First-principles data

DFT-PBEsol run on Bi2RuFeO6 in R3, +1% biaxial strain in the (0001) plane (remark: doubtful: the average over energy may be far from the value at the Fermi level itself, and can even change the other way) finished: D(E) averaged from about 0.2 eV below to about 0.2 eV above EF = 0.667 states/eV per atom